Calculated properties

Sn₅Se₇ in C2/m, hole carriers by HSE06+SOC → thermoelectric power at 900 K and a carrier density of 1e+18 cm⁻³ 8 uV/K, thermoelectric power at 900 K and a carrier density of 1e+19 cm⁻³ 9 uV/K
Cs2TeOF4 in Cmcm, holes by HSE06+SOC (remark: The holes are so heavy that they may hop rather than move in bands, which the calculation assumes) → thermoelectric power at 900 K and a carrier density of 1e+18 cm⁻³ 874 uV/K, thermoelectric power at 900 K and a carrier density of 1e+19 cm⁻³ 676 uV/K, thermoelectric power at 900 K and a carrier density of 1e+20 cm⁻³ 477 uV/K, thermoelectric power at 900 K and a carrier density of 1e+21 cm⁻³ 278 uV/K
antimonic oxide in C2/c, hole carriers by HSE06+SOC → thermoelectric power at 900 K and a carrier density of 1e+18 cm⁻³ 879 uV/K, thermoelectric power at 900 K and a carrier density of 1e+19 cm⁻³ 680 uV/K, thermoelectric power at 900 K and a carrier density of 1e+20 cm⁻³ 482 uV/K, thermoelectric power at 900 K and a carrier density of 1e+21 cm⁻³ 287 uV/K
Bi₃AsTe₆ in R3m, n-type conduction by r2SCAN+SOC (remark: The undoped crystal's own electrons and holes change the coefficient by 10 μV/K or more up to 10¹⁹ per cm³ at 300 K, up to 10¹⁹ at 600 K and up to 10²⁰ at 900 K, and the second set's often at heavier doping and lower temperature too. Those values, of which some even have their sign reversed, hang on the gap, and on giving electrons and holes the same relaxation time. r2SCAN usually makes a gap too narrow. HSE06 gives these bands a gap of 0.07 eV) → thermoelectric power at 900 K and a carrier density of 1e+18 cm⁻³ -13 uV/K, thermoelectric power at 900 K and a carrier density of 1e+19 cm⁻³ -29 uV/K
PbTi2O6 in C2/m, holes by HSE06+SOC → thermoelectric power at 900 K and a carrier density of 1e+18 cm⁻³ 803 uV/K, thermoelectric power at 900 K and a carrier density of 1e+19 cm⁻³ 604 uV/K, thermoelectric power at 900 K and a carrier density of 1e+20 cm⁻³ 406 uV/K, thermoelectric power at 900 K and a carrier density of 1e+21 cm⁻³ 214 uV/K
barium gallate in P6₃22, hole carriers by HSE06+SOC (remark: The holes are so heavy that they may hop rather than move in bands, which the calculation assumes) → thermoelectric power at 900 K and a carrier density of 1e+18 cm⁻³ 921 uV/K, thermoelectric power at 900 K and a carrier density of 1e+19 cm⁻³ 723 uV/K, thermoelectric power at 900 K and a carrier density of 1e+20 cm⁻³ 524 uV/K, thermoelectric power at 900 K and a carrier density of 1e+21 cm⁻³ 326 uV/K
antiperovskite Sr₃GeO in Pnma, n-type conduction by r2SCAN+SOC (remark: The undoped crystal's own electrons and holes change the coefficient by 10 μV/K or more up to 10¹⁸ per cm³ at 600 K and up to 10¹⁹ at 900 K, and the second set's often at heavier doping and lower temperature too. Those values hang on the gap, and on giving electrons and holes the same relaxation time. r2SCAN usually makes a gap too narrow. HSE06 gives these bands a gap of 0.70 eV) → thermoelectric power at 900 K and a carrier density of 1e+21 cm⁻³ -71 uV/K
Ca₂Sn₃O₈ in C2/m, hole carriers by HSE06+SOC (remark: The holes are so heavy that they may hop rather than move in bands, which the calculation assumes) → thermoelectric power at 900 K and a carrier density of 1e+18 cm⁻³ 872 uV/K, thermoelectric power at 900 K and a carrier density of 1e+19 cm⁻³ 674 uV/K, thermoelectric power at 900 K and a carrier density of 1e+20 cm⁻³ 476 uV/K, thermoelectric power at 900 K and a carrier density of 1e+21 cm⁻³ 278 uV/K
BiTe₂ in C2/m, hole carriers by HSE06+SOC → thermoelectric power at 900 K and a carrier density of 1e+18 cm⁻³ 9 uV/K
LaPdSb in P63/mmc, electrons by r2SCAN+SOC (remark: The undoped crystal's own electrons and holes change the coefficient by 10 μV/K or more up to 10²¹ per cm³ at 300 K, up to 10²¹ at 600 K and up to 10²¹ at 900 K, and the second set's often at heavier doping and lower temperature too. Those values, of which some even have their sign reversed, hang on the overlap, and on giving electrons and holes the same relaxation time) → thermoelectric power at 900 K and a carrier density of 1e+20 cm⁻³ -7 uV/K
BaBiO₂I in Cmcm, hole carriers by HSE06+SOC → thermoelectric power at 900 K and a carrier density of 1e+18 cm⁻³ 808 uV/K, thermoelectric power at 900 K and a carrier density of 1e+19 cm⁻³ 610 uV/K, thermoelectric power at 900 K and a carrier density of 1e+20 cm⁻³ 412 uV/K, thermoelectric power at 900 K and a carrier density of 1e+21 cm⁻³ 224 uV/K
Ba(BrO3)2·H2O in C2/c, holes by HSE06+SOC (remark: The holes are so heavy that they may hop rather than move in bands, which the calculation assumes) → thermoelectric power at 900 K and a carrier density of 1e+18 cm⁻³ 834 uV/K, thermoelectric power at 900 K and a carrier density of 1e+19 cm⁻³ 636 uV/K, thermoelectric power at 900 K and a carrier density of 1e+20 cm⁻³ 437 uV/K, thermoelectric power at 900 K and a carrier density of 1e+21 cm⁻³ 237 uV/K